Calculated properties

formula; symmetry; case; theory; result
Ba2RuTlO6; No. 225; lattice parameters set to Ba2RuAlO6 values; PBEsol+DMFT; "largest lasting moment of a d shell in the paramagnet 2.289 μB; largest instantaneous moment of a d shell 2.613 μB"
brannerite-type MnV2O6; C2/m; -; PBEsol+DMFT; "largest lasting moment of a d shell in the paramagnet 4.739 μB; largest instantaneous moment of a d shell 4.768 μB"
BaNi2Cd; No. 166; -; PBEsol+DMFT; "largest lasting moment of a d shell in the paramagnet 0.092 μB; largest instantaneous moment of a d shell 0.907 μB; mass enhancement of the quasiparticles 1.391"
YCo4Ga; No. 216; uniaxial strain ε = -1% along [001]; PBEsol+DMFT; "largest lasting moment of a d shell in the paramagnet 0.667 μB; largest instantaneous moment of a d shell 1.557 μB; mass enhancement of the quasiparticles 2.143"
half-Heusler NbIrGe; No. 216; uniaxial strain ε = -3% along [111]; PBEsol+DMFT; "largest lasting moment of a d shell in the paramagnet 0.000 μB; largest instantaneous moment of a d shell 1.680 μB"
HfTiWPd; No. 99; lattice parameters set to HfTiNbPd values; PBEsol+DMFT; "largest lasting moment of a d shell in the paramagnet 0.090 μB; largest instantaneous moment of a d shell 1.604 μB; mass enhancement of the quasiparticles 1.059"
Mo2RuIr5Al4; No. 139; -; PBEsol+DMFT; "largest lasting moment of a d shell in the paramagnet 0.092 μB; largest instantaneous moment of a d shell 1.772 μB; mass enhancement of the quasiparticles 1.072"
AlLaRu2Ge2; No. 99; -; PBEsol+DMFT; "largest lasting moment of a d shell in the paramagnet 0.073 μB; largest instantaneous moment of a d shell 1.435 μB; mass enhancement of the quasiparticles 1.052"
Ta2MnFeRu4; No. 139; -; PBEsol+DMFT; "largest lasting moment of a d shell in the paramagnet 3.630 μB; largest instantaneous moment of a d shell 3.795 μB"
HfTaWMo; Cmm2; on the lattice of TiTaWMo; PBEsol+DMFT; "largest lasting moment of a d shell in the paramagnet 0.068 μB; largest instantaneous moment of a d shell 1.737 μB; mass enhancement of the quasiparticles 1.022"
La2Co2PbSi; No. 99; lattice parameters set to La2Co2GeSi values; PBEsol+DMFT; "largest lasting moment of a d shell in the paramagnet 0.370 μB; largest instantaneous moment of a d shell 1.437 μB; mass enhancement of the quasiparticles 1.581"
CuGaC4N4; No. 215; -; PBEsol+DMFT; "largest lasting moment of a d shell in the paramagnet 0.000 μB; largest instantaneous moment of a d shell 0.352 μB"
Ti3Rh; No. 221; -; PBEsol+DMFT; "largest lasting moment of a d shell in the paramagnet 0.287 μB; largest instantaneous moment of a d shell 1.657 μB; mass enhancement of the quasiparticles 1.265"
Ti2NSb; No. 194; -; PBEsol+DMFT; "largest lasting moment of a d shell in the paramagnet 0.108 μB; largest instantaneous moment of a d shell 1.572 μB; mass enhancement of the quasiparticles 1.163"
TaVC; No. 8; -; PBEsol+DMFT; "largest lasting moment of a d shell in the paramagnet 0.118 μB; largest instantaneous moment of a d shell 1.793 μB; mass enhancement of the quasiparticles 1.146"
MnFeAgAl3; No. 139; -; PBEsol+DMFT; "largest lasting moment of a d shell in the paramagnet 1.937 μB; largest instantaneous moment of a d shell 2.501 μB; mass enhancement of the quasiparticles 3.613"
WVC2; Amm2; -; PBEsol+DMFT; "largest lasting moment of a d shell in the paramagnet 0.270 μB; largest instantaneous moment of a d shell 1.749 μB; mass enhancement of the quasiparticles 1.198"
Hf2Ti2CN3; No. 164; lattice parameters set to Hf2Zr2CN3 values; PBEsol+DMFT; "largest lasting moment of a d shell in the paramagnet 0.084 μB; largest instantaneous moment of a d shell 1.405 μB; mass enhancement of the quasiparticles 1.118"
HfTiTaSn; No. 99; -; PBEsol+DMFT; "largest lasting moment of a d shell in the paramagnet 0.110 μB; largest instantaneous moment of a d shell 1.631 μB; mass enhancement of the quasiparticles 1.064"
Ti2WAl; No. 123; -; PBEsol+DMFT; "largest lasting moment of a d shell in the paramagnet 0.106 μB; largest instantaneous moment of a d shell 1.613 μB; mass enhancement of the quasiparticles 1.093"
FePTe; No. 14; lattice parameters set to FeAsTe values; PBEsol+DMFT; "largest lasting moment of a d shell in the paramagnet 0.032 μB; largest instantaneous moment of a d shell 1.617 μB"
NiRu; P4/mmm; on the lattice of NiPt; PBEsol+DMFT; "largest lasting moment of a d shell in the paramagnet 0.287 μB; largest instantaneous moment of a d shell 1.628 μB; mass enhancement of the quasiparticles 1.474"
TaV2Si6; No. 21; -; PBEsol+DMFT; "largest lasting moment of a d shell in the paramagnet 0.201 μB; largest instantaneous moment of a d shell 1.838 μB; mass enhancement of the quasiparticles 1.161"
LaTi2In3; No. 123; lattice parameters set to LaSc2In3 values; PBEsol+DMFT; "largest lasting moment of a d shell in the paramagnet 0.624 μB; largest instantaneous moment of a d shell 1.780 μB; mass enhancement of the quasiparticles 1.427"